Computed values

compound  system  theory  remark  ⁷¹Ga NMR quadrupolar coupling parameter C_Q [MHz]  quadrupole asymmetry parameter η
amorphous InGaZnO4 with a low mass density of 5.53 g cm⁻³  Ga atom (bonded to 5 O; 3.89 Å from the defect) at an O vacancy holding two H (charge 0; as two H on metals; the missing O was bonded to 1 In, 1 Ga and 1 Zn; nearest metals Zn at 2.6 Å, In at 2.6 Å, Ga at 2.7 Å, Zn at 2.9 Å and Zn at 3.2 Å)  r2SCAN  such values missed their lab check; a learned potential made the glass  10.9  0.53